Simulation summary

When CdAs2 (space group P43212) is calculated with DFT-PBEsol, the theoretical min. direct gap is 0.760 eV.